{"compound": "KLiS", "space_group": "P4/nmm", "method": "DFT (PBEsol)", "bulk modulus [GPa]": 31}
{"compound": "AlNaS2", "space_group": "P-3m1, trigonal", "method": "r2SCAN meta-GGA", "mass density [g/cm^3]": 2.654, "average nearest-neighbor distance ⟨d_NN⟩ [Å]": 2.535, "a [Å]": 3.537, "unit-cell parameter c [Å]": 6.589, "⟨d_NN⟩ (Al site, 6-fold coordination) [Å]": 2.435}
{"compound": "PbSiO4", "space_group": "Cmmm, orthorhombic", "method": "GW (G₀W₀@HSE06)", "theoretical lowest direct bandgap [eV]": 1.852}
{"compound": "Sc2In2GaN5", "space_group": "C2/m", "method": "PET-OMat-S (machine-learned potential)", "heat of formation [eV/atom]": -0.64}
{"compound": "AlGa4PAs4", "space_group": "R3m, rhombohedral", "system": "-0.75% biaxial strain parallel to (0001)", "method": "DFT (PBEsol)", "lowest zone-center optical phonon frequency (negative if imaginary) [1/cm]": 44.75}
{"compound": "Sr6S5Te", "space_group": "C2/m, monoclinic", "system": "at the lattice parameters of Ba6S5Te", "method": "HSE06 hybrid DFT", "theoretical E_gap [eV]": 3.36}
{"compound": "BaCaS2", "space_group": "R-3m", "system": "+1.6% biaxial strain in the (0001) plane, other dimensions held", "method": "PET-MAD-S 1.6 (machine-learned potential)", "remark": "without LO-TO splitting", "highest phonon wavenumber at q = 0 (without LO–TO splitting) [1/cm]": 243}
{"compound": "molybdenum monoarsenide", "space_group": "Cmcm, orthorhombic", "method": "AM05", "theoretical E_gap [eV]": 0.00}
{"compound": "RbAg3TeSe", "space_group": "P3m1", "method": "MACE-MPA-0 (machine-learned potential)", "mean atomic volume [Å3/atom]": 35.4}
{"compound": "In6WO12", "space_group": "R-3", "system": "-2.4% uniaxial strain along [0001]", "method": "DFT (PBEsol)", "strain energy [meV atom⁻¹]": 4.546, "uniaxial tensile stress (negative in compression) [GPa]": -4.968}
{"compound": "LaNaOTe", "space_group": "P4/nmm", "system": "on the lattice of LaNaOSe", "method": "HSE06 hybrid DFT", "theoretical E_gap [eV]": 2.97}
{"compound": "InPd2Au", "space_group": "P4/mmm, tetragonal", "method": "DFT (PBEsol)", "bulk resistivity at room temperature [μΩ cm]": 9.1}